Cd2Zn3S3Se2 (space group R3m, no. 160) (-1.6% biaxial strain in the (0001) plane) was studied in WC, where its electron effective mass m* equals 0.13 mₑ.

WMoS2Se2 (space group P3m1) (-2.4% biaxial strain in the (0001) plane) was studied in PBE+D3(BJ), where its ε(0) equals 13.2.

Nb2WMo (space group Cmm2, no. 35) (+1.6% uniaxial strain along [100]) was studied in GGA-PBE, where its V/N equals 17.0 A^3/atom.

diamond cubic Si (space group Fd-3m) was studied in GGA-PBE, where its Poisson's ratio (Voigt–Reuss–Hill average) equals 0.215, its empirically predicted hardness H_V equals 9.465 GPa, its longitudinal acoustic velocity (polycrystalline average) equals 8.695 km s⁻¹, its polycrystalline shear wave velocity equals 5.242 km s⁻¹ and its θ_D from elastic constants equals 631.1 K. In experiments on Si (Fd-3m), the Poisson's ratio is 0.22 (diamond, single crystal), the microindentation hardness is 1150 kgf/mm², the longitudinal speed of sound is 8.95 km/s (298 K, isotropic average from elastic moduli), the transverse speed of sound is 5.344 km/s (cubic, 0 K) and the Debye temperature is 625 K (approximate value).